Formula & Space group & Functional & Result \\
\hline
YSn3Se6 & P21/m & r2SCAN+rVV10 & Y-4d N(E$_{F}$) per eV per Y atom 0.13; Sn-5s N(E$_{F}$) per eV per Sn atom 0.23; Sn-5p N(E$_{F}$) per eV per Sn atom 0.077; Se-4p N(E$_{F}$) per eV per Se atom 0.26 \\
Sr2Ni3GaGe4 & P-4m2 & DFT-r2SCAN & Sr-4d N(E$_{F}$) per eV per Sr atom 0.30; Ni-3d N(E$_{F}$) per eV per Ni atom 0.53; Ga-4s N(E$_{F}$) per eV per Ga atom 0.039; Ga-4p N(E$_{F}$) per eV per Ga atom 0.14; Ge-4s N(E$_{F}$) per eV per Ge atom 0.042; Ge-4p N(E$_{F}$) per eV per Ge atom 0.35 \\
Ba$_{3}$Ca$_{2}$Ag$_{4}$ & C2/m, no. 12 & DFT-r2SCAN & Ba-5d N(E$_{F}$) per eV per Ba atom 1.00; Ca-3d N(E$_{F}$) per eV per Ca atom 0.53; Ag-4d N(E$_{F}$) per eV per Ag atom 0.026 \\
NbVCu$_{2}$Ge$_{4}$ & P4mm, no. 99 & DFT-r2SCAN & Nb-4d N(E$_{F}$) per eV per Nb atom 0.52; V-3d N(E$_{F}$) per eV per V atom 0.88; Cu-3d N(E$_{F}$) per eV per Cu atom 0.035; Ge-4s N(E$_{F}$) per eV per Ge atom 0.010; Ge-4p N(E$_{F}$) per eV per Ge atom 0.066 \\
Sc$_{6}$RuAs$_{2}$ & P-62m, no. 189 & DFT-r2SCAN & Sc-3d N(E$_{F}$) per eV per Sc atom 0.84; Ru-4d N(E$_{F}$) per eV per Ru atom 0.37; As-4s N(E$_{F}$) per eV per As atom 0.007; As-4p N(E$_{F}$) per eV per As atom 0.061 \\
Ti6ON5 & C2/m & DFT-r2SCAN & Ti-3d N(E$_{F}$) per eV per Ti atom 0.85; O-2p N(E$_{F}$) per eV per O atom 0.10; N-2p N(E$_{F}$) per eV per N atom 0.11 \\
Zr$_{4}$CoAl & I422, no. 97 & DFT-r2SCAN & Zr-4d N(E$_{F}$) per eV per Zr atom 0.97; Co-3d N(E$_{F}$) per eV per Co atom 0.80; Al-3p N(E$_{F}$) per eV per Al atom 0.34 \\
Ba$_{5}$Ga$_{2}$Ge$_{7}$ & C2/m, no. 12 & DFT-r2SCAN & Ba-5d N(E$_{F}$) per eV per Ba atom 0.38; Ga-4s N(E$_{F}$) per eV per Ga atom 0.048; Ga-4p N(E$_{F}$) per eV per Ga atom 0.17; Ge-4s N(E$_{F}$) per eV per Ge atom 0.018; Ge-4p N(E$_{F}$) per eV per Ge atom 0.24 \\
Ti$_{4}$NiC$_{2}$ & Cmcm, no. 63 & DFT-r2SCAN & Ti-3d N(E$_{F}$) per eV per Ti atom 0.60; Ni-3d N(E$_{F}$) per eV per Ni atom 0.45; C-2p N(E$_{F}$) per eV per C atom 0.071 \\
ordered Sc$_{2}$Mg$_{0.5}$Zn$_{0.5}$Ga & R-3m, no. 166 & DFT-r2SCAN & Sc-3d N(E$_{F}$) per eV per Sc atom 1.10; Zn-3d N(E$_{F}$) per eV per Zn atom 0.023; Ga-4s N(E$_{F}$) per eV per Ga atom 0.009; Ga-4p N(E$_{F}$) per eV per Ga atom 0.062 \\
Mo$_{4}$MnSi$_{3}$ & I4/mcm, no. 140 & DFT-r2SCAN & Mo-4d N(E$_{F}$) per eV per Mo atom 0.58; Mn-3d N(E$_{F}$) per eV per Mn atom 0.64; Si-3p N(E$_{F}$) per eV per Si atom 0.066 \\
SrMgAu$_{2}$Sn & I-4m2, no. 119 & DFT-r2SCAN & Sr-4d N(E$_{F}$) per eV per Sr atom 0.79; Au-5d N(E$_{F}$) per eV per Au atom 0.10; Sn-5s N(E$_{F}$) per eV per Sn atom 0.037; Sn-5p N(E$_{F}$) per eV per Sn atom 0.82 \\